| compound | system | method | remark | result |
|---|---|---|---|---|
| ZnO:Be (41.7 cat%), layered hexagonal structure with the layers fixed flat | stress-free, Zn28Be20O48 SQS supercell, one configuration | HSE06 on r2SCAN+rVV10 geometries | this method missed its lab check | computed E_gap (counting any defect levels) 3.94 eV |
| zinc blende GaAs | Ru_i center, lowest-energy configuration for each charge state | HSE06 | - | E(+/0) - E_VBM 0.59 eV; pressure coefficient of the energy separation from the VBM up to the (+1/0) level 13 meV/GPa; linear pressure coefficient of E_CBM − ε(+1/0) 104 meV/GPa |
| dissociative electron ionisation of an isolated CrOCl molecule into CrO⁺, atomic chlorine and 2 outgoing electrons | - | B2GP-PLYP-D3(BJ)//ωB97X-D3(BJ) | not checked against measurements; spin-contaminated | 0 K thermochemical threshold energy 12.66 eV |
| amorphous Si2N2O with NH2, OH and NH surface densities of 1.7, 3.4 and 3.4 nm⁻², respectively | etch step (*NH)2(*O)Si(OH) + H2O(g) → (*NH)(*O)Si(OH)2 + *NH2 (H2O breaking the Si-N back bond), central Si with r(Si–O) = 1.62, 1.66 Å and r(Si–N) = 1.70, 1.73 Å before reaction, scissile bond 1.73 Å, A_cell = 1.18 nm² | rev-vdW-DF2//r2SCAN+rVV10 | r2SCAN+rVV10 missed its lab check on barriers; its edge-sharing tetrahedra may be unusually reactive; one patch of a glass that a learned potential made; one site of one small amorphous model; the surface is metastable, as it has a lower form | E_a (from the adsorbed state) 1.40 eV; ΔE‡ measured from the separated reactants 0.72 eV; reverse activation barrier 1.48 eV |
| gas-phase reaction IrCp(CO)(N2) → IrCp(CO) + N2 | - | PBE0-D3(BJ) | not checked against measurements; a ground state's spin is unsure | BDE at 298 K 141.3 kJ/mol; molar reaction entropy Δ_rS_m at 298 K and 1 bar 155 J/(mol K) |
| cubic SrTiO3 | P_Sr center | HSE06 | this charge state isn't settled | nearest-neighbour P–O distance, charge state +3 1.50 angstrom; distance of the P atom from the lattice site, charge +3 1.10 angstrom; nearest-neighbour P–O distance, charge state +1 1.66 angstrom; distance of the P atom from the lattice site, charge +1 1.01 angstrom |
| gaseous TaOF2 | name: difluorooxotantalum | r2SCAN-D4//ωB97X-D3(BJ) | not checked against measurements | IE_v 9.59 eV; adiabatic ionization energy 8.96 eV; electron affinity at the fixed neutral geometry 1.60 eV; electron affinity (adiabatic) 1.61 eV; vertical electron detachment energy of the anion 1.70 eV |
| α-Ge | N_Ge-Si_Ge complex, total spin moment of 1 μB in the 0 charge state and 0 μB in the -1 charge state | HISS | such barriers missed their lab check, and real ones can be far lower | ΔE_b for e⁻ capture (Marcus), initial charge state 0 0.02 eV; activation barrier for capture of a hole at charge -1, Marcus model 0.02 eV |
| c-Si | Zn_Si-F_i complex, charge +1, spin 1, about Cs symmetry, nucleus: Zn with 1 F at 2.09 Å and 3 Si at 2.42 to 2.44 Å, part of the defect, 2.44 Å from the atom with the most spin | HSE06 | the ground state is unsure; not fully relaxed; sensitive to the k-mesh; the isotropic part lacks core polarization | ⁶⁷Zn HFC tensor eigenvalue of least magnitude -32.8 MHz; zinc-67 hyperfine interaction along the principal axis of intermediate coupling strength -33.1 MHz; ⁶⁷Zn HFC tensor eigenvalue of greatest magnitude -51.8 MHz |
| hydrogenated amorphous SiCN with 39 atomic percent hydrogen (simulated as Si36N22C28H54) | reaction Si-N + H2O → Si-OH + H-N of one molecule with one Si-N bond, for one typical Si–N bond of length 1.77 Å, Si bound to 1 N and 3 C, departing N bound to 3 Si, Si–N–Si angles of 113° and 119° to this bond | PBE0-D3(BJ) on r2SCAN+rVV10 geometries | not checked against measurements; the glass is a bond-switching model | insertion energy of the intact molecule from the gas phase to a site beside the bond in the empty glass -0.44 eV |
| SiHCH2CHCH2* → CH2CHCH2* + SiH* reaction on nickel-terminated δ-Ni2Si(100) (axes b < a < c) | - | r2SCAN+rVV10//rev-vdW-DF2 | the same calculation in rev-vdW-DF2 missed its lab check | forward barrier E_a,fwd, referenced to the adsorbed reactant 0.63 eV |
| amorphous InGaZnO4 (a-InGaZnO4) | Ga atom (bonded to 4 O; 3.71 Å from the defect) at an O vacancy holding two H (charge +2; as one H on metal and a hydroxyl; the missing O was bonded to 2 In, 1 Ga and 1 Zn; nearest metals Ga at 2.0 Å, In at 2.2 Å, Zn at 2.5 Å, In at 2.5 Å and Zn at 3.2 Å) | r2SCAN | such values missed their lab check; a learned potential made the glass | ⁷¹Ga quadrupolar coupling constant C_Q -20.5 MHz; quadrupolar asymmetry parameter η_Q 0.62 |
| Mo(CO)6(g) + 2 SiH3N(CH3)2(g) → MoSi2(s) + 2 HN(CH3)2(g) + 6 CO(g) + 2 H2(g) | - | r2SCAN+rVV10//rev-vdW-DF2 | this method missed its lab check, putting depositions too far uphill | electronic energy of reaction 3.94 eV; free energy of reaction, ΔG_r, at 200 °C and a partial pressure of 1 bar for each gas -0.72 eV; free energy of reaction, ΔG_r, at 300 °C and a partial pressure of 1 bar for each gas -1.63 eV; free energy of reaction, ΔG_r, at 400 °C and a partial pressure of 1 bar for each gas -2.54 eV |
| clean In0.5Ga0.5P (110) facet | reaction PH3(g) → PH2* + H* (dissociative adsorption; PH2 goes to the Ga atom and H to the P atom) at two bonded surface atoms (bare Ga and bare P), surface cell area 1.36 nm² | rev-vdW-DF2//r2SCAN+rVV10 | not checked against measurements; one random arrangement of the alloy | adsorption energy prior to reaction, negative for binding -0.67 eV; reaction energy relative to the separated reactants -0.68 eV |
| OH-terminated α-quartz SiO2(0001) (geminal silanols, 9.7 OH/nm²) | etch step (*O)2SiF2 + CF2(g) → (*O)SiF2-CF2-*O (CF2 inserting into the Si-O back bond), 1.44 nm² supercell | HSE06-D3(BJ)//r2SCAN+rVV10 | not checked against measurements | pre-reaction adsorption energy (negative = favorable) -0.45 eV; reaction energy from separated reactants to product -0.31 eV; ΔE_rxn (separated reactants → product, best site found) -0.67 eV |
| rock-salt HfN Σ3 (110)/(114)[1-10] asymmetric tilt grain boundary | - | r2SCAN | a lower structure may exist | radius of the largest sphere that contains no nucleus 2.16 angstrom |